Computed values

4H-silicon carbide, substitutional Al on the Si site next to substitutional Mg on the Si site, 4H polytype, charge -1, spin 1, on the hexagonal site of Si and the quasi-cubic site of Si, about Cs symmetry, nucleus: C with 3 Si at 1.82 to 1.84 Å and 1 Mg at 2.08 Å, 3.4 Å from the atom with the most spin, mean of 2 alike | PBEsol on HSE06 geometries | isotropic ¹³C hyperfine coupling a: 4.42 MHz | axial ¹³C hyperfine coupling b (A∥ = a + 2b): 5.14 MHz | net spin on the atom (in its Voronoi cell): 0.118 electrons